When Zr2CSi (Pmc2_1, orthorhombic) is calculated with r²SCAN, the lattice constant a is 3.416 Å, the lattice constant b is 5.066 Å and the lattice constant c is 6.780 Å.
When the (0001) surface plane of hcp gold (film 7.3 angstroms in thickness) is calculated with PBE, the surface energy is 0.67 J/m². Experiment gives Au (Fm-3m) a mean surface energy of 1.35 J/m² (solid-vapor interface).
When Cd2ZnSSe2 (I-4m2) is calculated with r2SCAN+D3(BJ), the computed smallest direct gap is 1.366 eV.
When ordered YGaAl0.5In0.5N3 (P1, triclinic) is calculated with PBE, the static permittivity is 13.2.